r²SCAN+rVV10 run on densified SiO₂ glass, reaction Si-O + NH3 → Si-NH2 + H-O of one molecule with one Si-O bond, attack on the Si of an SiO4 unit at one 1.65 Å bond chosen for a low saddle point, leaving O shared by 2 Si with a bridging angle of 123° (remark: this method missed its lab check on reaction energies; the glass is a bond-switching model) finished: ΔE_rxn (vs. free molecule + empty glass, negative = favourable) = -0.23 eV
RPBE on r²SCAN geometries run on Pd₂Si (P6̄2m), copper diffusing by the vacancy mechanism, substitutional on the Pd site, paired with a Pd vacancy, chemical potentials limited by the elemental phases or spontaneous vacancy formation, competing compounds neglected (remark: the same calculation in r2SCAN missed its lab check; diffusion in real samples may be far faster) finished: activation energy of diffusion with equilibrium vacancies, Pd-rich = 2.22 eV, activation energy of diffusion with equilibrium vacancies, Si-rich = 1.23 eV